Computed values

With PET-OMat-S (machine-learned potential), we obtain for intermetallic VIr₂Zn in P4/mmm (+1% biaxial strain parallel to (001)) an E(ε) − E(0) of 2.047 meV atom⁻¹ and an average in-plane stress (tensile positive) of 2.137 GPa.